Simulation summary

Compound	Space group	Case	Method	Remark	Result
BiTa29N50	Amm2	(100) surface	r2SCAN	-	surface energy per unit area 1.42 J m⁻²
Fe2Co2NiAl5	R-3m	-	r2SCAN	the magnetic order is undecided	total magnetic moment per atom 0.00 μB per atom
Zr12CdTlC6Te4	#174	-	r2SCAN	-	compression modulus 131 GPa
PbGaF7	P21/c	-	r2SCAN+rVV10, averaged at 300 K	-	avg. m_h* 19.51 m0